formula; symmetry; system; functional; remark; result
tetragonal NbRh2Al3(110) surface; P4/mmm; 10.4 Å film; r2SCAN+SOC; -; surface energy 2.04 J/m2
monoclinic NaCr3O8; C2/m; substitutional phosphorus impurity at the oxygen site (P_O) (site 3 of 3), 1 in 24; PBEsol; -; "net spin moment of the cell 10 μB; largest spin moment on one atom 2.159 μB"
WMo5Al2; P-4m2; -; HSE06; -; density of states within about 0.4 eV of the Fermi level 0.365 states/eV per atom
La2Cu3Si; P63/mmc; (10-10) surface, 14.3 Å film; r²SCAN; -; work function 2.50 eV
rhombohedral Cd2Zn3S3Se2; R3m; -; Stillinger-Weber (force field); -; volume 22.9 Å³/atom
monoclinic MnFe2Pt8; C2/m; -; HSE06; -; net moment 1.31 μB/atom
Fe3PtNi8; P2/m; neutral Pt-on-Ni antisite (site 5 of 5), 24-atom cell, from the pure elements; HSE06; doubtful: it includes the strain energy of another functional's geometry; defect formation energy 0.18 eV
cubic Ir3Rh(111) surface; Pm-3m; 4.4 Å film; PET-MAD-S 1.6 (machine-learned potential); -; surface energy 2.50 J/m2
tetragonal PbVO3; P4mm; substitutional nitrogen impurity at the oxygen site (N_O) (1-fold site), 16.7% N; TPSS; -; "density of states within about 0.4 eV of the Fermi level 0.163 states/eV per atom; spin polarisation near the Fermi level 59.85 %; net spin moment of the cell 1.001 μB; largest spin moment on one atom 0.861 μB"
C15 YbCo2; -; neutral ytterbium vacancy (V_Yb), 24-atom cell; PBEsol; -; "mean outward shift of the defect site's first shell of neighbours -0.037 Å; largest shift of a host atom 0.357 Å"
monoclinic CdSnZnO3(010) surface; P21/m; 8.8 Å film; TM; -; electron affinity 4.18 eV
rhombohedral Sc6BiO12(10-11) surface; R-3; 11.9 Å film; r²SCAN; -; "mean distance to the nearest neighbour 2.032 Å; distance between the film's outermost nuclei 10.93 Å; shortest distance between two atoms 1.957 Å"
TiRh2; -; slab model of the (010) surface, about 12 Å thick, with Hf for the outermost Ti; r²SCAN; -; density of states within about 0.2 eV of the Fermi level 0.729 states/eV per atom
cubic Rh6Al2B; Fm-3m; -; HISS; -; density of states within about 0.4 eV of the Fermi level 0.389 states/eV per atom
cubic Ba2ScFeO6; Fm-3m; neutral interstitial oxygen (O_i), 40-atom cell; r²SCAN; not the ground state; largest shift of a host atom 0.403 Å
C15 ScIr2; Fd-3m; neutral iridium vacancy (V_Ir), 24-atom cell; r²SCAN; -; density of states within about 0.4 eV of the Fermi level 0.749 states/eV per atom